[r²SCAN] GaTi3C(100) (space group P4/mbm), 8.7 Å thick: calculated band gap = 0.00 eV
[vdW-DF3-opt1] AlZn3Sc2 (space group P63/mmc): density of states within about 0.4 eV of the Fermi level = 0.795 states/eV per atom
[DD-RSH-CAM] AcKCl4 (space group P4/mmm), Cs dopant on a K site, substitution level 1/4: calculated widest gap near the Fermi level = 7.779 eV, calculated gap between filled and empty levels = 7.779 eV
[DFT-LDA] GaAlAu10Ca2 (space group P-4m2) (remark: doubtful: it includes the strain energy of another functional's geometry): formation energy = -0.48 eV per atom